Calculated properties

We ran r2SCAN molecular dynamics on one impact of a neutral 25 eV Ar atom on bare Si(100), with buckled dimers (p(2×2)) (incident at 75° from the normal, on a line that passes 1.56 Å from Si at the top and 1.55 Å from Si 0.7 Å below the top, slab at 0 K, depths below the host's highest atom, negative above it) (remark: one trajectory, not a mean) and found that its depth of the projectile at t = 180.9 fs is -3.94 Å.